- w-aluminum nitride, defect pair of a Hf atom occupying an Al lattice site and a Hf atom occupying an Al lattice site (Hf_Al–Hf_Al), charge 0, spin 1, about Cs symmetry, nucleus: Al with 4 N at 1.85 to 1.90 Å, 3.03 Å from the atom with the most spin: DD-PBE0 on HSE06 geometries (remark: the ground state is unsure) quadrupole coupling eQVzz/h of ²⁷Al -3.45 MHz, net spin on the atom (in its Voronoi cell) 0.042 electrons